Simulation summary

Compound; Symmetry; System; Theory; Remark; Result
MgSb4Te7; P-3m1, No. 164; neutral vacancy on the Sb sublattice (V_{Sb}) (site 1 of 2), 48-atom cell, chemical potentials of the pure elements; LDA; doubtful: it includes the strain energy of another functional's geometry; formation energy E_f 2.09 eV
TiNbAu; P4/nmm, No. 129; neutral Au on the Ti site (Au_{Ti}), 24-atom cell, chemical potentials of the pure elements; r²SCAN+SOC; doubtful: it includes the strain energy of another functional's geometry; formation energy E_f 0.93 eV
Ti2MoRu; P4/mmm; neutral Ru vacancy, 32-atom cell, from the pure elements; HSE06; doubtful: it includes the strain energy of another functional's geometry; formation energy E_f 3.94 eV
NiSn2; Fm-3m, No. 225; -; PBEsol+DMFT; -; "highest long-lived on-site d-electron moment in the paramagnetic (PM) phase 0.036 μB; instantaneous d-shell moment (maximum over sites) 0.954 μB"